Calculated properties

Calculations on PdAgCuBi (P3m1) with RPBE yield a theoretical band gap E_g of 0.00 eV. With HSE06@PBE, we obtain for O₇TaY₃ (Cmcm) a theoretical band gap E_g of 5.42 eV. Calculations on GeNbSiTi (Pmmm) (P = 10 GPa) with DFT-PBE yield a theoretical band gap E_g of 0.00 eV. As measured, unstrained MgTi2O5 (pseudobrookite, Cmcm) has a band gap of 3.4 eV. Calculations on karrooite (MgTi2O5) (Cmcm) (+1% biaxial strain in the (100) plane) with DFT-PBE yield a theoretical band gap E_g of 2.78 eV. With optB88-vdW, we obtain for HfO₈Si₂Zr (I-4m2) ((001) plane strained biaxially by -0.8%) a theoretical band gap E_g of 4.76 eV. With DFT-PBEsol, we obtain for Cd₃MgTe₅Zn (Cm) a theoretical band gap E_g of 1.01 eV. Calculations on ScGa2AlO6 (R3) (-0.5% uniaxial strain along [11-20]) with DFT (LDA) yield a theoretical band gap E_g of 3.72 eV. Calculations on AlO₃Ti (P3m1) (P = 4.5 GPa) with DFT-HSE06 yield a theoretical band gap E_g of 0.00 eV.